{"formula": "AuSe6Br2", "sg": "P-1, No. 2", "xc": "rVV10", "remark": "doubtful: the average over energy may be far from the value at the Fermi level itself, and can even change the other way", "density of states within about 0.4 eV of the Fermi level [states/eV per atom]": 0.333}
{"formula": "K2NiF4-type Ca2SiO4", "sg": "I4/mmm", "case": "(100) surface, 7.1 Å film", "xc": "LDA", "electron affinity [eV]": 1.16}
{"formula": "CsAg3Se2", "sg": "C2/m", "case": "Zn substituting for Ag (next to 6 Ag and 3 Se), 1 in 18", "xc": "r²SCAN", "lattice constant a [Å]": 16.67, "lattice constant b [Å]": 4.407, "lattice constant c [Å]": 9.331, "mean distance from the doped site to its 9 nearest neighbours [Å]": 2.973, "change in volume per atom [%]": 0.265}
{"formula": "Co3Pt2Al", "sg": "P4/mmm", "xc": "PBEsol", "energy of formation [eV/atom]": -0.19}
{"formula": "Cr2Fe", "sg": "Fmmm, No. 69", "case": "(010) surface, 9.7 Å thick", "xc": "PBEsol", "work function [eV]": 4.91}
{"formula": "lithium metaplumbate (Li2PbO3)", "sg": "C2/c, No. 15", "case": "(010) surface, 9.3 Å thick", "xc": "HSE06", "calculated band gap [eV]": 2.85}
{"formula": "Au2In", "case": "(101) slab, thickness t ≈ 9 Å", "xc": "optB88-vdW", "remark": "doubtful", "density of states within about 0.2 eV of the Fermi level [states/eV per atom]": 0.374}
{"formula": "Co4PtNi4", "sg": "I4/mmm, No. 139", "xc": "EAM (force field)", "volume [Å³/atom]": 11.3}
{"formula": "PdCu", "sg": "R-3m, No. 166", "case": "(11-20) surface, 9.4 Å thick", "xc": "MEAM (force field)", "surface energy [J/m2]": 1.59}
{"formula": "ScNi2Si", "sg": "P63/mmc, No. 194", "xc": "AM05", "density of states within about 0.4 eV of the Fermi level [states/eV per atom]": 0.528}
{"formula": "magnesium carbodiimide (MgCN2)", "sg": "R-3m, No. 166", "case": "(11-20) surface, 4.9 Å thick", "xc": "HSE06", "calculated smallest direct gap [eV]": 4.206}
{"formula": "ZrCuGe", "sg": "Pnma, No. 62", "case": "(001) surface, 7.3 Å thick", "xc": "PBEsol", "density of states within about 0.2 eV of the Fermi level [states/eV per atom]": 0.826}
{"formula": "InGaAl2P4", "sg": "Pmm2, No. 25", "case": "Ru dopant on a Ga site, substituted fraction x = 1/4", "xc": "GAM", "net spin moment of the cell [μB]": 0.998, "largest spin moment on one atom [μB]": 0.485}
{"formula": "ZrOTe", "sg": "P4/nmm, No. 129", "case": "free-standing 2D crystal, number of layers: 2", "xc": "HISS+SOC", "mean electron mass [m_e]": 0.93}
{"formula": "Ga4AlP3As2", "sg": "R3m, No. 160", "xc": "r²SCAN", "hole mass (harmonic mean over directions) [m_e]": 0.200}
{"formula": "Sb5Se8", "sg": "F-43m, No. 216", "case": "(001) surface, 5.8 Å thick", "xc": "HSEsol", "work function [eV]": 4.84}
{"formula": "Ag2RhAu", "sg": "Cmmm, No. 65", "xc": "MVS", "net moment [μB/atom]": 0.22}
{"formula": "dicesium selenide (Cs2Se)", "case": "(010) slab, thickness t ≈ 10 Å", "xc": "LDA", "ionization energy [eV]": 2.89}
{"formula": "Y5InTe4", "case": "(001) slab, thickness ≈ 9 Å, indices referred to the ordered cell, Tl substituted for the outermost In", "xc": "r²SCAN", "work function [eV]": 3.12}
{"formula": "tantalum(IV) selenide (TaSe2)", "sg": "P-6m2, No. 187", "case": "C dopant on a Se site (site 1 of 4), substituted fraction x = 1/32", "xc": "r2SCAN+D3(BJ)", "mean distance from the doped site to its 3 nearest neighbours [Å]": 2.077}
{"formula": "HfZr2Ti3N6", "sg": "P2/m, No. 10", "xc": "HSE06", "density of states within about 0.4 eV of the Fermi level [states/eV per atom]": 0.350}
{"formula": "Pt3AuZn2", "sg": "P4/mmm, No. 123", "case": "neutral vacant Pt site (next to 4 Pt and 8 Zn), calculated in a cell of 24 atoms", "xc": "PBEsol", "density of states within about 0.4 eV of the Fermi level [states/eV per atom]": 0.344}
{"formula": "WPt8", "sg": "I4/mmm, No. 139", "xc": "PBEsol", "lowest optical phonon at the zone centre (negative if imaginary) [cm⁻¹]": 85.71}
{"formula": "Zr3Co8Ni", "sg": "Cm", "xc": "r²SCAN", "lattice constant a [Å]": 8.381, "lattice constant b [Å]": 4.839, "lattice constant c [Å]": 8.338}